Simulation summary

Formula & System & Functional & Remark & Vertical defect level above the valence band edge of amorphous InGa$_3$Zn$_2$O$_8$, charge state 0 to +1 [eV] & Reorganisation energy released in charge state +1 after vertical charge transition from 0 [eV] & Configuration coordinate displacement ΔQ for the +1/0 transition [amu^½ Å] \\
\hline
an O vacancy near the interface of amorphous Al2O3 on amorphous InGa3Zn2O8 & 1.2 Å into the amorphous Al2O3 from interface 1, at a site bonded to 2 Al + 1 Ga & HSE06 & one site in one model; a metastable level; includes a wider rearrangement of the stack; not converged with the cell's size; this method missed its lab check; includes rebonding & 1.19 & 1.51 & 14.8 \\